Task: estimate the r2SCAN meta-GGA result for the Cs-Ba-Pb compound Cs₂BaPb₄ (Cmcm, orthorhombic).
Answer: lead 6p occupation number per atom 2.9 and barycentre of the filled part of the Pb 6p band referenced to the Fermi energy -1.83 eV

Q: What does r2SCAN meta-GGA give for the Lu-Pd-Sn compound LuPd₂Sn (Fm-3m, cubic)?
A: The tin 5s occupation number per atom is 1.3, the barycentre of the filled part of the Sn 5s band referenced to the Fermi energy is -8.09 eV, the tin 5p occupation number per atom is 2.9 and the barycentre of the filled part of the Sn 5p band referenced to the Fermi energy is -3.30 eV.

Task: estimate the r2SCAN meta-GGA result for the La-Pt-Au-Al compound La₅Pt₄AuAl₁₅ (I4mm, tetragonal).
Answer: gold 5d occupation number per atom 9.5, barycentre of the filled part of the Au 5d band referenced to the Fermi energy -5.68 eV, aluminum 3p occupation number per atom 2.2 and barycentre of the filled part of the Al 3p band referenced to the Fermi energy -2.99 eV

Task: estimate the r2SCAN meta-GGA result for the Mn-Rh-Zn compound MnRh₆Zn (P4/mmm, tetragonal).
Answer: manganese 3d occupation number per atom 5.5, barycentre of the filled part of the Mn 3d band referenced to the Fermi energy -2.74 eV, rhodium 4d occupation number per atom 8.3, barycentre of the filled part of the Rh 4d band referenced to the Fermi energy -2.66 eV, zinc 3d occupation number per atom 10 and barycentre of the filled part of the Zn 3d band referenced to the Fermi energy -7.01 eV

Task: estimate the r2SCAN meta-GGA result for Sc6Pt5Sn (P2/m).
Answer: tin 5p occupation number per atom 3.3 and barycentre of the filled part of the Sn 5p band referenced to the Fermi energy -3.28 eV

Q: What does r2SCAN meta-GGA give for the Mn-Ga-Sn compound MnGaSn (I4/mmm, tetragonal)?
A: The manganese 3d occupation number per atom is 5.7, the barycentre of the filled part of the Mn 3d band referenced to the Fermi energy is -2.85 eV, the gallium 4s occupation number per atom is 1.3, the barycentre of the filled part of the Ga 4s band referenced to the Fermi energy is -6.50 eV, the gallium 4p occupation number per atom is 2.3 and the barycentre of the filled part of the Ga 4p band referenced to the Fermi energy is -3.71 eV.

Task: estimate the r2SCAN meta-GGA result for Na₂YCuF₈ (sodium yttrium copper fluoride) (P-1, triclinic).
Answer: yttrium 4d occupation number per atom 0.9, DOS-weighted average of E − E_VBM over occupied Y 4d states -2.01 eV, copper 3d occupation number per atom 8.8, DOS-weighted average of E − E_VBM over occupied Cu 3d states -2.21 eV, fluorine 2p occupation number per atom 5.6 and DOS-weighted average of E − E_VBM over occupied F 2p states -1.61 eV

Q: What does r2SCAN+rVV10 give for CeTe (cerium telluride) (Fm-3m, cubic)?
A: The cerium 5d occupation number per atom is 2.1, the cerium 4f occupation number per atom is 1.3, the barycentre of the filled part of the Ce 4f band referenced to the Fermi energy is -0.62 eV, the tellurium 5s occupation number per atom is 1.6, the barycentre of the filled part of the Te 5s band referenced to the Fermi energy is -12.26 eV and the tellurium 5p occupation number per atom is 4.4.

Task: estimate the r2SCAN+rVV10 result for BaS2F10 (C2/c).
Answer: barium 5p occupation number per atom 6.0, DOS-weighted average of E − E_VBM over occupied Ba 5p states -9.73 eV, sulfur 3p occupation number per atom 1.8, DOS-weighted average of E − E_VBM over occupied S 3p states -6.19 eV, fluorine 2p occupation number per atom 5.4 and DOS-weighted average of E − E_VBM over occupied F 2p states -3.57 eV

Task: estimate the r2SCAN meta-GGA result for Rb₂AlHF₄ (P4/mmm, tetragonal).
Answer: rubidium 4p occupation number per atom 6.0, DOS-weighted average of E − E_VBM over occupied Rb 4p states -8.52 eV, aluminum 3p occupation number per atom 0.8, DOS-weighted average of E − E_VBM over occupied Al 3p states -3.34 eV, hydrogen 1s occupation number per atom 1.3 and DOS-weighted average of E − E_VBM over occupied H 1s states -1.00 eV

Task: estimate the r2SCAN+U result for CuMnO3F (C2/m).
Answer: copper 3d occupation number per atom 9.0, barycentre of the filled part of the Cu 3d band referenced to the Fermi energy -4.00 eV, manganese 3d occupation number per atom 4.7, barycentre of the filled part of the Mn 3d band referenced to the Fermi energy -4.26 eV, oxygen 2p occupation number per atom 4.9 and barycentre of the filled part of the O 2p band referenced to the Fermi energy -3.12 eV

Task: estimate the r2SCAN+rVV10 result for Al₂SnOCl₆ (P2₁/c, monoclinic).
Answer: oxygen 2p occupation number per atom 5.2, DOS-weighted average of E − E_VBM over occupied O 2p states -4.14 eV, chlorine 3p occupation number per atom 5.4 and DOS-weighted average of E − E_VBM over occupied Cl 3p states -2.02 eV

Task: estimate the r2SCAN meta-GGA result for TaPd₅P (tantalum palladium phosphide) (P4/mmm, tetragonal).
Answer: tantalum 5d occupation number per atom 3.6, barycentre of the filled part of the Ta 5d band referenced to the Fermi energy -3.83 eV, palladium 4d occupation number per atom 9.2, barycentre of the filled part of the Pd 4d band referenced to the Fermi energy -4.12 eV, phosphorus 3p occupation number per atom 3.6 and barycentre of the filled part of the P 3p band referenced to the Fermi energy -5.34 eV

Task: estimate the r2SCAN meta-GGA result for the Co-Pd compound CoPd (Pmma, orthorhombic).
Answer: cobalt 3d occupation number per atom 7.6, barycentre of the filled part of the Co 3d band referenced to the Fermi energy -2.90 eV, palladium 4d occupation number per atom 9.3 and barycentre of the filled part of the Pd 4d band referenced to the Fermi energy -3.50 eV

Task: estimate the r2SCAN meta-GGA result for NiZn8Ga2 (C2/m).
Answer: nickel 3d occupation number per atom 9.1, barycentre of the filled part of the Ni 3d band referenced to the Fermi energy -1.85 eV, zinc 3d occupation number per atom 10, barycentre of the filled part of the Zn 3d band referenced to the Fermi energy -7.81 eV, gallium 4s occupation number per atom 1.7 and barycentre of the filled part of the Ga 4s band referenced to the Fermi energy -6.58 eV

Q: What does r2SCAN meta-GGA give for Sc₂W₃Si₄ (scandium tungsten silicide) (P2₁/c, monoclinic)?
A: The scandium 3d occupation number per atom is 2.0, the barycentre of the filled part of the Sc 3d band referenced to the Fermi energy is -2.68 eV, the tungsten 5d occupation number per atom is 5.3, the barycentre of the filled part of the W 5d band referenced to the Fermi energy is -3.14 eV, the silicon 3p occupation number per atom is 2.9 and the barycentre of the filled part of the Si 3p band referenced to the Fermi energy is -4.24 eV.